| Formula | Symmetry | Functional | Computed difference between the minimum direct gap and the fundamental gap with the TASK functional [eV] |
|---|---|---|---|
| TaO(AsO4) | Cmc21 | TASK | 0.00 |
| Ca2ZrSnN4 | R-3m | TASK | 0.59 |
| LiBaP | P63/mmc | TASK | 0.05 |
| LiSi2C2 | R-3m | TASK | 1.46 |
| GaAlSi2As2 | P63mc | TASK | 0.12 |
| Cd2Si2As3P | C2 | TASK | 0.00 |
| Mg2TiS4 | Cmmm | TASK | 0.00 |
| Ti6Sn7O26 | P21/c | TASK | 0.00 |
| BeSiSb2 | Pna21 | TASK | 0.27 |
| HBO2 | P21 | TASK | 0.02 |
| CuPS | Pnma | TASK | 0.16 |
| orthorhombic LaInO3 | - | TASK | 0.00 |
| GaSi4As | P63mc | TASK | 0.64 |
| AgHgZnInSeS3 | P1 | TASK | 0.00 |
| BN | P-6m2 | TASK | 0.21 |
| InGaS2 | P63mc | TASK | 0.00 |
| Be5GeAs2Se4 | P-4m2 | TASK | 0.08 |